Computed values

crystal, symmetry, system, theory, remark, result
GaAlPSb, P3m1, -, PET-OMat-S (machine-learned potential), -, polycrystalline shear modulus in the Voigt-Reuss-Hill approximation 31.56 GPa; Hill Young's modulus E_H 80.16 GPa; single-crystal elastic constant C11 106.0 GPa; single-crystal elastic constant C12 40.44 GPa; single-crystal elastic constant C13 26.92 GPa; single-crystal elastic constant C33 122.0 GPa
BiSnSbS4, -, 2D form, PBE, doubtful, electron affinity 5.2 eV